With DFT-PBE, we obtain for Al6 As7 Ga1 [R3m, #160] an average electron effective mass of 0.10 m_e.

With DFT-PBEsol, we obtain for 15R-zinc monosulfide (applied [1$\bar{1}$00]–[0001] shear of +2.25%) a hole effective mass (harmonic mean over directions) of 0.415 m_e, an E$_{strain}$ of 0.901 meV atom⁻¹ and a τ$_{shear}$ of 0.666 GPa. Experiment gives unstrained ZnS (phase not stated) a hole mass of 0.59 m_e.

Calculations on Ga1 In5 S1 Se5 [P3m1, #156] with PBE+D3(BJ) yield a V/N of 28.0 Å3/atom.

Calculations on AuCuSn2 [P-3m1] (-1.5% uniaxial strain along [1-100]) with DFT-PBE yield an E$_{strain}$ of 0.429 meV atom⁻¹ and a uniaxial stress (+ tensile, − compressive) of -0.572 GPa.